{"formula": "GeSe (001) [Pnma]/Ba2TiO4 (10-1) [P21/c]", "xc": "r2SCAN+rVV10 with HSE06 band edges", "valence offset (film less substrate) [eV]": 2.83, "conduction offset (film less substrate) [eV]": -1.60}
{"formula": "Pnma MoO3(100) on F-43m VFeSb(110)", "xc": "r2SCAN+rVV10 with HSE06 band edges", "valence offset (film less substrate) [eV]": -2.50, "conduction offset (film less substrate) [eV]": -0.742}
{"formula": "SnS (100) [Pnma]/CsH (100) [Fm-3m], lattice match 3", "xc": "r2SCAN+rVV10 with HSE06 band edges", "valence offset (film less substrate) [eV]": -0.0736, "conduction offset (film less substrate) [eV]": -2.07}
{"formula": "CuGaO2 (01-12) [R-3m]/Ba3TiS5 (001) [I4/mcm]", "xc": "r2SCAN+rVV10 with HSE06 band edges", "valence offset (film less substrate) [eV]": -0.497, "conduction offset (film less substrate) [eV]": -0.260}
{"formula": "F-43m BeTe(110) on P42/mnm SnO2(100)", "xc": "r2SCAN+rVV10 with HSE06 band edges", "valence offset (film less substrate) [eV]": 3.17, "conduction offset (film less substrate) [eV]": 2.70}
{"formula": "R-3 ZnGeO3(0001) on R-3m Sb2Te2Se(0001)", "xc": "r2SCAN+rVV10 with HSE06 band edges", "valence offset (film less substrate) [eV]": -1.95, "conduction offset (film less substrate) [eV]": 2.31}
{"formula": "4H SiC (11-20)/InBr (010) [Cmcm], lattice match 2", "xc": "r2SCAN+rVV10 with HSE06 band edges", "valence offset (film less substrate) [eV]": -0.785, "conduction offset (film less substrate) [eV]": 1.05}
{"formula": "InSe (0001) [R3m]/MoS2 (0001) [P63/mmc]", "xc": "r2SCAN+rVV10 with HSE06 band edges", "valence offset (film less substrate) [eV]": 0.0185, "conduction offset (film less substrate) [eV]": -0.304}